DFT results

- PbAs (P6₃/mmc): r²SCAN density of electronic states g(E) within roughly 0.2 eV on either side of the Fermi level 0.400 states/eV per atom, mean Fermi velocity ⟨vF⟩ 7.063 10⁵ m/s
- CoCuSb (F-43m): r2SCAN+rVV10 density of electronic states g(E) within roughly 0.2 eV on either side of the Fermi level 0.876 states/eV per atom, mean Fermi velocity ⟨vF⟩ 4.637 10⁵ m/s
- Si5C3 (P-4m2): HSE (remark: doubtful) density of electronic states g(E) within roughly 0.2 eV on either side of the Fermi level 0.090 states/eV per atom
- SrCa₃Cu₄ (P3m1): BEEF-vdW density of electronic states g(E) within roughly 0.2 eV on either side of the Fermi level 0.557 states/eV per atom
- Y₅SiSe₄ (I4/m): WC density of electronic states g(E) within roughly 0.2 eV on either side of the Fermi level 0.438 states/eV per atom
- Sn₅SiC₄ (R3m), at 8 GPa: r²SCAN (remark: doubtful: the k-mesh, or the interpolation on it, may be too coarse) density of electronic states g(E) within roughly 0.2 eV on either side of the Fermi level 0.310 states/eV per atom
- GaAlNSb (P3m1): r2SCAN+D3(BJ) density of electronic states g(E) within roughly 0.2 eV on either side of the Fermi level 0.290 states/eV per atom
- Ti₄AlPbC₂ (P-6m2): DFT-LDA density of electronic states g(E) within roughly 0.2 eV on either side of the Fermi level 0.331 states/eV per atom
- PtCo₂CuRuAl₅ (Cm): DFT-LDA density of electronic states g(E) within roughly 0.2 eV on either side of the Fermi level 0.588 states/eV per atom
- UCoGa (P-62m): DFT-LDA density of electronic states g(E) within roughly 0.2 eV on either side of the Fermi level 1.506 states/eV per atom, spin polarisation of the electronic states near the Fermi level 44.37 %, largest on-site spin moment 0.836 μB
- YAgCuPb (F-43m): WC density of electronic states g(E) within roughly 0.2 eV on either side of the Fermi level 0.335 states/eV per atom, mean Fermi velocity ⟨vF⟩ 8.499 10⁵ m/s
- Fe₃Cu (Pm-3m): DFT-LDA density of electronic states g(E) within roughly 0.2 eV on either side of the Fermi level 0.918 states/eV per atom, mean Fermi velocity ⟨vF⟩ 3.038 10⁵ m/s, spin polarisation of the electronic states near the Fermi level 11.21 %, largest on-site spin moment 1.722 μB